First-principles data

Calculations on an ordered monolayer of the alcohol C8H18O (R-OH → RO* + ½ H2, R = octyl) on bare Ni(111) surface (3.85 × 10¹⁴ molecules/cm², 1 per cell) with BEEF-vdW on rev-vdW-DF2 geometries (remark: not checked against measurements; uncertain by about 0.2 μB) yield a spin moment of the ferromagnetic slab after coating minus that before of 0.1 μB per molecule.